hexagonal cobalt (Co) in P63/mmc, hexagonal, brittle cleavage along a (0001) sheet of Ca solutes occupying Co lattice sites, 1 Ca per 4 primitive in-plane unit cells (planar density 4.78 × 10¹⁴ cm⁻²), electrically neutral cell, fracture plane between layers initially 1.98 Å apart by r2SCAN+rVV10 on rescaled PBEsol geometries (remark: the same calculation in PBEsol missed its lab check) → E_seg per Ca atom (bulk → relaxed cleavage surface, negative values weaken cohesion) -4.23 eV, relaxed (W_sep − W_sep,pure)/W_sep,pure -63.2 %